Simulation summary

When the aqueous oxidation of the Si-C bond of SiF3-CH2SiH3 (a cluster model of SiC or SiCO) by H2O2 (3 further explicit waters, etchant at 1 mol/L, multistep oxidation) is calculated with PBE0-D3(BJ)/SMD//B3LYP-D4 (remark: this method missed its lab check; in ωB97M-V/SMD it lies below a neighboring minimum, so is no barrier from that side), the ΔG‡(TS1) vs. separated reactants (Si–O formation + H transfer, 25 °C) is 44.5 kJ mol⁻¹.
When the aqueous oxidation of the Si-P bond of SiH2(OH)-PH2 (a cluster model of phosphorus-doped silicon) by peracetic acid with HF (3 further explicit waters, etchant at 1 mol/L, its parts already together, multistep oxidation) is calculated with PBE0-D3(BJ)/SMD//B3LYP-D4 (remark: this method missed its lab check; in ωB97M-V/SMD it lies below a neighboring minimum, so is no barrier from that side), the ΔG‡(TS1) vs. separated reactants (Si–O formation + H transfer, 25 °C) is 51.0 kJ mol⁻¹.
When the aqueous oxidation of the Si-Si bond of SiH-Si under the dimer of a nine-atom cage cut from Si(100) and capped with H (a cluster model of silicon) by peracetic acid (3 further explicit waters, etchant at 1 mol/L, multistep oxidation) is calculated with ωB97M-V/SMD//B3LYP-D4 (remark: this method missed its lab check; no saddle was found, so a constrained structure stands in for it), the ΔG_TS1 relative to the sum of the isolated reactants (Si–O bond making, T = 25 °C) is 88.0 kJ mol⁻¹.
When the aqueous reaction of HF with GeF3-NH2 (a model cluster for the oxidised surface of germanium nitride) that breaks the Ge–N bond (3 further explicit waters, etchant at 1 mol/L, associative path) is calculated with LC-ωPBE-D3(BJ)/SMD//B3LYP-D4 (remark: this method missed its lab check; no saddle was found, so a constrained structure stands in for it), the G_rel of the 1st TS (Ge–F formation with 2-fold H transfer, 25 °C, separated reactants as reference) is 31.6 kJ mol⁻¹.
When the aqueous cleavage of the Ge-Ge bond of Ge(OGeH3)2(GeH3)-GeH3 (a cluster model of germanium under its native oxide) by water (3 further explicit waters, in pure water, associative path) is calculated with PBE0-D3(BJ)/SMD//B3LYP-D4 (remark: this method missed its lab check; in ωB97M-V/SMD it lies below a neighboring minimum, so is no barrier from that side), the G_rel of the 1st TS (Ge–O formation with 2-fold H transfer, 25 °C, separated reactants as reference) is 94.7 kJ mol⁻¹ and the G_rel of the 3rd TS (H transfer, T = 25 °C, zero at separated reactants) is 109.9 kJ mol⁻¹.
When SiF3–N(CH3)SiH3 + H3O⁺(aq) (Si–N acid hydrolysis, SiCN cluster model) (3 further explicit waters, etchant at 1 mol/L, associative path) is calculated with ωB97M-V/SMD//B3LYP-D4 (remark: this method missed its lab check; no saddle was found, so a constrained structure stands in for it), the ΔG_TS1 relative to the sum of the isolated reactants (Si–O bond making, T = 25 °C) is 58.0 kJ mol⁻¹ and the ΔG(TS4) vs. separated reactants (Si–N cleavage, 25 °C) is 24.6 kJ mol⁻¹.
When the aqueous cleavage of the B-O bond of B(OH)F-OSi(OH)3 (a cluster model of borosilicate glass) by H2PO4⁻ (3 further explicit waters, etchant at 1 mol/L, associative path) is calculated with ωB97M-V/SMD//B3LYP-D4 (remark: this method missed its lab check; no saddle was found, so a constrained structure stands in for it), the ΔG_TS1 relative to the sum of the isolated reactants (B–O bond making, T = 25 °C) is 12.2 kJ mol⁻¹.
We ran ωB97M-V/SMD//B3LYP-D4 on the aqueous cleavage of the Si-Si bond of SiF3-SiH3 (a cluster model of silicon) by F⁻ with NH4⁺ (3 further explicit waters, etchant at 1 mol/L, its parts already together, associative path) (remark: this method missed its lab check; no saddle was found, so a constrained structure stands in for it) and found that its ΔG_TS1 relative to the sum of the isolated reactants (Si–F bond making, T = 25 °C) is 29.4 kJ mol⁻¹.
We ran ωB97M-V/C-PCM//B3LYP-D4 on the aqueous oxidation of the Ge-Ge bond of Ge(OGeH3)3-GeH3 (a cluster model of germanium under its native oxide) by H2O2 (3 further explicit waters, etchant at 1 mol/L, multistep oxidation) (remark: this method missed its lab check; in ωB97M-V/SMD it lies below a neighboring minimum, so is no barrier from that side) and found that its G_rel of the 1st TS (Ge–O formation with 2-fold H transfer, 25 °C, separated reactants as reference) is 78.8 kJ mol⁻¹.
When the aqueous cleavage of the Si-O bond of Si-OH at a corner of the cage Si4O6, whose other corners bear H (a cluster model of SiO2) by HF2⁻ (3 further explicit waters, etchant at 1 mol/L, associative path) is calculated with ωB97M-V/C-PCM//B3LYP-D4 (remark: this method missed its lab check), the ΔG_TS1 relative to the sum of the isolated reactants (Si–F bond making, T = 25 °C) is 35.2 kJ mol⁻¹, the G(TS2) − G(separated reactants) at 25 °C (TS2: Si–F formation + 3 H transfers) is 37.7 kJ mol⁻¹, the ΔG(separated reactants → adduct Int2) at 25 °C is -20.6 kJ mol⁻¹ and the free energy of the third transition state (Si-O bond breaking) with respect to the isolated reactants at 25 °C is 5.7 kJ mol⁻¹.